Calculated properties

At the HSE06 on r2SCAN geometries level, 3C-SiC:Sb (F-43m, [Sb] = 3.0×10²¹ cm⁻³, 6.25% of C sites) (periodically repeated neutral dopants, lattice constants fixed at the undoped r2SCAN values, no SOC) (remark: not checked against measurements) shows a mean energy of the lowest Sb p level in the valence band (above the valence band edge) of -0.970 eV, a bottom of the lowest Sb p level in the valence band (above the valence band edge) of -1.01 eV, a top of the lowest Sb p level in the valence band (above the valence band edge) of -0.950 eV, a filling of the lowest Sb p level in the valence band of 100 % and a share on Sb of the lowest Sb p level in the valence band of 39 %.